Simulation summary

| Compound | System | Theory | Remark | Result |
|---|---|---|---|---|
| CH3CH(CH3)NCHCH3(ads) → CH3CH(CH3)NCCH3(ads) + H(ads) on Al-terminated Ni2Al3(10-11) | - | RPBE//rev-vdW-DF2 | not checked against measurements | ΔrE for separately adsorbed species 0.26 eV |
| CH3C(CH)(CH2)NH2* → CH3C(C)(CH2)NH2* + H* on Pt(111) | - | RPBE//rev-vdW-DF2 | not checked against measurements | ΔrE for separately adsorbed species 0.11 eV |
| silicon-rich hydrogenated amorphous silicon nitride (SiN:H) with 13% H (modelled as Si52N56H16) | reaction Si-Si + H2 → Si-H + H-Si of one molecule with one Si-Si bond, at one 2.26 Å bond picked for a low transition state, with the attacked Si bonded to 3 N and 1 Si, and the leaving Si to 3 N and 1 Si at angles of 96°, 109° and 122° to the bond | PBE0-D3(BJ) on r2SCAN+rVV10 geometries | the same calculation in r2SCAN+rVV10 missed its lab check on reaction energies; the glass is a bond-switching model | reaction energy ΔE referenced to the isolated molecule and the bare glass, negative if favorable -0.19 eV |
| elementary reaction MoCl5(ads) + SiH3(ads) → MoCl4(ads) + SiH3Cl(ads) on Mo/Si-terminated tetr-MoSi2(110) | - | RPBE//rev-vdW-DF2 | this method puts whole depositions too far uphill | ΔrE for separately adsorbed species -0.35 eV |